At the PET-OMat-S (machine-learned potential) level, K₂TeS₂ (Cmc2₁, no. 36) shows a bulk elastic modulus of 15 GPa.

At the HSE06+D3(BJ) level, SrKTlO₂ (C2/m, no. 12) shows a volume of 19.8 Å3/atom.

According to r2SCAN, MoPt2-type VPt₂ (remark: without LO-TO splitting) has a maximum zone-center phonon frequency (no LO-TO splitting) of 230 cm-1.

At the r2SCAN level, GeSi₅C₆ (R3, no. 146) shows a static dielectric constant of 10.1.

At the GW (G₀W₀@PBE) level, ordered KSnSe₂.₅S₀.₅ (P1, no. 1) shows a computed smallest direct gap of 2.350 eV.

At the PBEsol+DMFT level, Hf₂Ta₃VC₆ (P3̄m1, no. 164) shows a largest local d moment surviving at long times in the paramagnet of 0.247 μB, a maximum short-time (τ = 0) d-shell moment of 1.790 μB and a QP mass enhancement of 1.113.

According to r2SCAN, ordered Mg₀.₅Cd₀.₅Y (P4mm, no. 99) has an electronic density of states near the Fermi level (within about 0.2 eV) of 1.023 states/eV per atom, a Fermi velocity averaged over the Fermi surface of 3.638 10⁵ m/s, an unscreened plasma energy averaged over polarisation directions of 4.122 eV, a ħω_p,ab of 4.477 eV, a Drude plasma frequency for light polarized along c of 3.299 eV and a (ρλ)_avg over directions of 12.91 10⁻¹⁶ Ω m².

According to AM05, ordered MgS₀.₅Se₀.₂₅Te₀.₂₅ (Pm, no. 6) (remark: doubtful: it includes the strain energy of another functional's geometry) has a heat of formation of -1.14 eV/atom.

At the HSEsol level, RbScO2 (I-42d) (on the lattice of RbAlO2) shows a computed smallest direct gap of 5.905 eV.

At the PBEsol level, YSc2In3S6 (C2/m) shows a bulk elastic modulus of 52 GPa.

According to PBEsol, Ag₅Si (P6̄2m, no. 189) (remark: without LO-TO splitting) has a maximum zone-center phonon frequency (no LO-TO splitting) of 195 cm-1.

At the r²SCAN-L level, ordered Sn₀.₅Ge₁.₅C (P3m1, no. 156) (at p = 5 GPa) shows an electronic density of states near the Fermi level (within about 0.2 eV) of 0.124 states/eV per atom.

According to PET-OMAD-S (machine-learned potential), CaCu₄P₂ (R3̄m, no. 166) (ε_biax = +1% in the (0001) plane, all other strains zero) has a lowest optical phonon frequency at Γ (imaginary shown as negative) of 83.54 cm-1.

According to PBEsol, ordered CuS₀.₅Te₀.₅ (R3m, no. 160) has a lowest optical phonon frequency at Γ (imaginary shown as negative) of 36.22 cm-1.

At the LAK level, ordered AgGaSe₁.₅Te₀.₅ (C2, no. 5) shows a computed bandgap energy of 1.14 eV.

According to SG4, CuInGa₄S₈ (P4̄2m, no. 111) (same cell size and shape as CuInGa₄Se₈) has a computed smallest direct gap of 0.614 eV.

At the HSE06 level, ordered CdS₀.₂₅Se₀.₂₅Te₀.₅ (I4̄2m, no. 121) shows a m_e* of 0.11 m_e.

At the r2SCAN level, MgTiTa (P4/nmm) shows an a-axis lattice constant of 3.292 Å, a lattice parameter c of 10.65 Å, a density ρ of 7.282 g/cm^3 and an average nearest-neighbor distance of 2.880 Å.

According to TM, BeCd₃Se₂Te₂ (C2, no. 5) has a volume of 27.7 Å3/atom.

At the PBEsol level, K2TlVSe4 (I-42m) (remark: doubtful) shows an orientationally averaged effective hole mass (harmonic average) of 0.885 m_e.

At the r2SCAN level, CuHg₂GaTe₂S₂ (P1, no. 1) shows a highest zone-center phonon frequency of the computed cell of 320.3 cm-1 and an enthalpy of mixing ΔH_mix from the I4̄ end members CuHg₂GaTe₄ and CuHg₂GaS₄ of 23.04 meV per atom.

According to r2SCAN, WAgPtNi (I4̄m2, no. 119) has a ρλ figure of merit for basal-plane transport of 9.513 10⁻¹⁶ Ω m² and a ρ_0λ along c of 27.10 10⁻¹⁶ Ω m².

According to r²SCAN+rVV10, PbSbTe₃ (P2₁/m, no. 11) has an electronic density of states near the Fermi level (within about 0.2 eV) of 0.539 states/eV per atom.

According to PBEsol, BaLaCuS₂Te (Cmcm, no. 63) (remark: doubtful) has a static dielectric constant of 14.3.